GeWO5 (Pmma); GGA-PBEsol (remark: doubtful: the gap is so narrow that the bands may be inverted); electron effective mass 0.24 m_e
RbH2ZnOI3 (Cc); GGA-PBEsol; electron effective mass 0.31 m_e
orthorhombic MgGe₃O₄ (Amm2, No. 38); DFT-LDA; electron effective mass 0.38 m_e
triclinic SnGeSi₂O₈ (P1, No. 1); GGA-PBE; electron effective mass 0.65 m_e
In4Ga2TeSe5 (Cm); r²SCAN+D3(BJ); electron effective mass 0.12 m_e
orthorhombic germanium monosulfide, sheet, layer number N = 1; r²SCAN (remark: doubtful); electron effective mass 0.26 m_e
InAlGa2O6 (R3); GGA-PBE; electron effective mass 0.26 m_e
tetragonal Ti₂LaKO₆ (I4̄2m, No. 121); GGA-PBEsol (remark: doubtful); electron effective mass 1.02 m_e
orthorhombic ordered W₀.₅Mo₀.₅O₃ (Pmn2₁, No. 31); r²SCAN+rVV10; electron effective mass 0.84 m_e
rhombohedral GeSb₂SeTe₃ (R3m, No. 160); LAK (remark: doubtful: the gap is so narrow that the bands may be inverted); electron effective mass 0.26 m_e
orthorhombic Ti₂Cu₂Rb₂PN₃ (Fmm2, No. 42); GGA-PBEsol; electron effective mass 0.89 m_e
orthorhombic magnesium dichloride (Pmma, No. 51), sheet, layer number N = 1; r²SCAN+D3(BJ); electron effective mass 0.40 m_e
Cs2PbCdBr5Cl (P4/mmm); GGA-PBE; electron effective mass 0.32 m_e
trigonal Al₆Y₃InSc₂N₁₂ (P31m, No. 157); SCAN; electron effective mass 0.29 m_e
rhombohedral MoTiSr₂BaO₈ (R3m, No. 160); GGA-PBE (remark: doubtful); electron effective mass 3.67 m_e
pyrite-type titania; GGA-PBE; electron effective mass 0.81 m_e [experiment: TiO2 (anatase, I41/amd): electron mass 1 m_e (approximate)]